Ge2 Y1 (space group I4<sub>1</sub>/amd, tetragonal) | DFT (r2SCAN) | mean atomic volume: 21.6 Å³ per atom
C1 Te2 (space group Pbcn, orthorhombic) | DFT (PBEsol) (remark: doubtful: it includes the strain energy of another functional's geometry) | enthalpy of formation: 1.31 eV per atom
FeIr3 (space group Pm-3m), +2.25% biaxial strain in the (111) plane, other dimensions held | DFT (r2SCAN) | magnetic moment: 0.00 μ_B/atom
Ba3 O9 Ru2 Sc1 (space group P-3m1, trigonal) | DFT (PBEsol) | enthalpy of formation: -2.39 eV per atom
Nb2TaC2 (space group C2/c) | r²SCAN+D3(BJ)-ATM | average DOS within approximately ±0.2 eV of the Fermi level: 0.363 states/eV per atom
Lu2 O7 Pt2 (space group Fd-3m, cubic), -3.6% biaxial strain in the (111) plane | mTASK | E<sub>onset</sub> (α = 10 μm⁻¹): 3.478 eV | 589 nm reflectivity: 19.64 % | n(589 nm): 2.592 | k (589 nm): 0.000 | n(193 nm): 1.852 | k (193 nm): 1.267
Ca3LaRh4Sn8 (space group Cm), at 1 GPa | hybrid DFT (HSE06) | mean atomic volume: 22.1 Å³ per atom
O15 Pb5 Sb3 Ta1 (space group P3m1, trigonal) | MACE-MPA-0 (machine-learned potential) | mean atomic volume: 14.1 Å³ per atom